{"compound": "magnesium- and tantalum-codoped wurtzite AlN, with 16.7% and 8.33% of cation sites occupied, respectively", "system": "(0001) film, 0% biaxial strain, one Al₃₆Mg₈Ta₄N₄₈ SQS", "method": "r²SCAN", "remark": "not checked against measurements", "a-axis lattice parameter [Å]": 3.184, "c lattice parameter [Å]": 5.033}
{"compound": "zinc- and tantalum-codoped wurtzite AlN, with 25% and 12.5% of cation sites occupied, respectively", "system": "fully relaxed Al₃₀Zn₁₂Ta₆N₄₈ supercell, one special quasi-random structure", "method": "LDA", "remark": "not checked against measurements", "a-axis lattice parameter [Å]": 3.165, "c lattice parameter [Å]": 5.032}